Simulation summary

We ran r²SCAN+rVV10 with HSE06 band edges on the Hf₃AlN(021) (Cmcm)/MgSiAs₂(101) (I-42d) contact (remark: this method failed a lab check: a barrier's change between two metals on one substrate) and found that its ΦBn is 0.50 eV and its ΦBp is 1.26 eV.
When Er on ZnS(001) is calculated with r2SCAN meta-GGA, the specific interfacial energy is -3.79 J/m².
When MgPSe₃(0001) (R-3)/InN(11-20) (P6₃mc) is calculated with r²SCAN+rVV10, the work of separation (WoS) is 0.35 J/m², the minimum atom–atom distance between film and substrate is 3.03 Å and the interfacial dipole is -0.39 eV.
When 1L-PdSe₂ supported on Tl(0001) is calculated with r²SCAN+rVV10, the work of adhesion W_adh for rigid separation is 0.572 J/m², the interfacial spacing is 2.717 Å, the work function Φ of the contact is 3.621 eV and the vacuum level shift on adding the 2D layer is 0.820 eV.